DFT results

Crystal & Symmetry & Case & Method & Density of states within about 0.4 eV of the Fermi level [states/eV per atom] \\
\hline
triclinic AuAs$_{2}$OF$_{11}$ & P1 & dopants close together & DFT (r2SCAN) & 0.026 \\
orthorhombic Ru$_{3}$CuAl$_{8}$ & Immm & - & hybrid DFT (HSE06) & 0.175 \\